Simulation summary

Task: estimate the r2SCAN+U result for lepidocrocite (iron oxyhydroxide) (Cmcm).
Answer: maximum local spin magnetic moment μ_spin within a sphere 3.96 Bohr magnetons
Experiment gives FeO2H (α (goethite), Pnma) an ordered moment of 4 μB (for Fe).